Computed values

ordered InP0.5Sb0.5 (space group P3m1), biaxially strained by -2.4% in the (10-10) plane by PBEsol -> computed band gap 0.00 eV
TiSiO4 (space group P2), +3% shear, axes [100] and [001] by B3LYP -> computed band gap 6.02 eV
ordered Sn0.5Ge0.5N (space group Ima2), +3% biaxial (010) strain at constant perpendicular cell length by PBE0@PBE -> computed band gap 2.24 eV
ordered Si0.125Ge0.875 (space group Amm2) by GFN1-xTB (tight binding) -> computed band gap 0.00 eV